## SrGa2As2 (P2/m, No. 10), P(As) center, Wyckoff 2n, x = 0.24, y = 0.5, z = 0.02, optimum growth conditions for this defect to form
r²SCAN with HSE06 band edges results
formation energy in the 0 charge state with the Fermi level at the valence band maximum: 0.01 eV

## LaNiB3O7(110) (Cmme, No. 67), top layer a half layer of BO, then O, from the bulk band edges
HSE06 hybrid DFT results
IP: 8.17 eV

## Zn3GaAlSe6 (R3), N on Se's site, site 9b at 0.0 0.34 0.13, in the growth that favours it most
r²SCAN with HSE06 band edges results
remark: further charges may be stable
formation energy in the 0 charge state with the Fermi level at the valence band maximum: 3.05 eV
formation energy in the -1 charge state with the Fermi level at the valence band maximum: 3.56 eV

## Y2SnTe4(100) (C2/m, No. 12), top layer a half layer of Sn, then Te, from the bulk band edges
r²SCAN+rVV10 results
electron affinity: 3.97 eV

## AgHg2GaS4 (I-42m, No. 121), V(Ga) center
r²SCAN with HSE06 band edges results
remark: further charges may be stable
zero-phonon line (ZPL) for hole capture at q = +2: 0.70 eV
relaxation energy for hole capture in charge state +2: 0.69 eV

## Aurivillius-phase Bi2W2O9 (Pbcn, No. 60), F(O) center, Wyckoff position 8d at (0.25, 0.01, 0.41), chemical potential limit that minimizes the defect formation energy
r²SCAN with HSE06 band edges results
remark: further charges may be stable
defect formation enthalpy with the Fermi energy at midgap: -0.69 eV

## ordered Mg0.5Cd0.5Te0.75Se0.25 (C2, No. 5), V(Se) center
r²SCAN+rVV10 with HSE06 band edges results
number of unpaired electrons (q = +2): 0.00
number of unpaired electrons (q = 0): 0.00
number of unpaired electrons (q = -1): 1

## BaGaSbO5 (C2/c), (10-2) surface, ending in 2 O over BaGaSbO
r2SCAN meta-GGA results
filled surface-state position with respect to the VB maximum: 0.71 eV
mean of the two principal surface stresses (tension positive): 0.1 N/m

## zinc-blende GaSb, Zn(Ga)-V(Sb) complex
HSE06 hybrid DFT results
remark: the host may rearrange around Zn_Ga–v_Sb(-2); v_Sb(-1) can rearrange into a lower defect; v_Sb can rearrange into a lower defect
complex binding energy for n-type limit, E_F = E_c (> 0 is attractive): 0.32 eV

## Pu3Br7F (Cm, No. 8)
r²SCAN+rVV10 results
formation enthalpy: -2.10 eV/atom

## Ba3In2(PO4)4(100) (P21/c, No. 14), top layer O (out of PO), then O, P (out of PO) and O
r2SCAN meta-GGA results
Δz of surface O (positive away from the slab center): -0.15 angstrom

## wurtzite MgTe, O(Te) center
r²SCAN+rVV10 with HSE06 band edges results
number of unpaired electrons (q = +1): 1
number of unpaired electrons (q = 0): 0.00
number of unpaired electrons (q = -1): 1

## double perovskite Ba2ZnWO6(110), top layer 2 O, then Ba2ZnWO2
r2SCAN meta-GGA results
calculated E_g(surface): 2.95 eV

## sulvanite-type Cu3NbTe4, I(Te) center, optimal growth conditions for forming the defect
r²SCAN+rVV10 with HSE06 band edges results
remark: further charges may be stable
defect formation enthalpy with the Fermi energy at midgap: 1.33 eV

## LN-type ZnSnO3, V(Sn) center
r²SCAN with HSE06 band edges results
(+1/0) donor level above the valence band: 1.63 eV
(+1/0) donor level below the conduction band: 1.51 eV
(-3/-4) transition level above the valence band: 2.45 eV
(-3/-4) transition level below the conduction band: 0.69 eV

## GdPdSb(10-10) (P63mc, No. 186), top layer PdSb, then 2 Gd
r2SCAN meta-GGA results
Gd magnetic moment (topmost sites, within atomic spheres): 7.06 μ_B